DFT results

compound	symmetry	system	functional	remark	result
clean NiSi(010) surface (indexed in Pnma with b as the shortest axis)	-	F atom (in CH2F; bonded to C) of reacted CH2F2 (split into CH2F (on Si) and F (on Si)), coverage 0.89 per nm²	PBEsol ΔSCF on r2SCAN+rVV10 geometries	not checked against measurements; the thin slab distorts; the surface is metastable, as it has a lower form; other products may be lower	F 1s BE shift (after adding the work function of the surface without adsorbates, reference: F attached to C in CH₂F₂ vapor) -3.57 eV
RuSi	Pm3̄m	chemical (antisite) disorder, long-range order parameter 0.75, where 1 is ordered and 0 random	LDA on PBEsol geometries	the lattice partly rebuilt itself on relaxing; a cell changed shape, which a film might not allow; not fully relaxed	density of states at the Fermi level 0.34 states/(eV atom); excess energy per atom over the defect-free crystal 0.234 eV per atom
a Si vacancy with added H near the interface of HfO2/SiO2 on Si0.75Ge0.25(001) strained to Si	-	3.1 Å into the Si0.75Ge0.25 from interface 1, the upper (001) face of Si0.75Ge0.25 against SiO2	DFT-HSE06	one site in one model	net spin magnetic moment in charge state -4 1 μB; d(H–Si), shortest bond of the H atom, q = -4 1.489 angstrom; q_IAO(H), charge state -4 -0.06 e; Hirshfeld spin population of the most spin-polarized atom, Si, charge state -4 0.23 μB
Si0.5Ge0.5(100)-(2×1), with one H on each dimer atom	-	C atom (in C4F6; bonded to 2 F and C, and to Ge of the surface) of reacted hexafluorobutadiene (inserted into a surface Ge-Si bond), coverage 0.82 per nm²	HSE06 ΔSCF on r2SCAN+rVV10 geometries	not checked against measurements; one random arrangement of the alloy; other products may be lower	C 1s CLS vs. the C site with 2 F and one C as bonded neighbors in gas-phase C₄F₆ -2.65 eV
isolated system of one neutral krypton atom and one neutral zirconium atom	-	lowest electronic state found, relative to the separate atoms	scalar-relativistic Hartree-Fock	not checked against measurements	interatomic potential energy U(r) at r = 1.3 Å 66.88 eV; interatomic potential energy U(r) at r = 1.4 Å 46.90 eV; interatomic potential energy U(r) at r = 1.5 Å 33.26 eV; interatomic potential energy U(r) at r = 1.6 Å 23.79 eV; interatomic potential energy U(r) at r = 1.8 Å 12.22 eV; interatomic potential energy U(r) at r = 2 Å 6.323 eV
TiN(100) (clean surface)	-	surface Ti atom (bonded to 5 N, and to C of the adsorbate; level with the adsorbate-free surface's top heavy atom) beside intact adsorbed acetylacetone (enol), coverage 0.86 per nm²	RPBE ΔSCF on r2SCAN+rVV10 geometries	its lab check passed, but had no case like this	ΔBE(Ti 2p3/2) vs. the substrate peak 0.14 eV
Mo substituting for Si at the coincidence interface of tetragonal MoSi2(110) with β-Si3N4(0001)	-	substituting on the most open Si site, one antisite atom per 0.53 nm², matched at 3:1 surface cells, rotated by 29.9°, Si3N4 strained by 3.1% and 2.8%	DFT-r2SCAN	not checked against measurements; an idealized interface, with no sites tried inside the Si3N4; the antisite atom relaxes over 1 Å off that site	segregation energy from substitutional solution in the MoSi₂ bulk (negative when the solute is bound) -2.67 eV
gas-phase ion-pair formation e⁻ + Ge(OH)(Me-amd) → Ge(OH)⁺ + Me-amd⁻ + e⁻	-	Me-amd: N,N'-dimethylacetamidinato	r2SCAN-D4//ωB97X-D3(BJ)	not checked against measurements	minimum energy thermochemically required for the reaction at 0 K 8.93 eV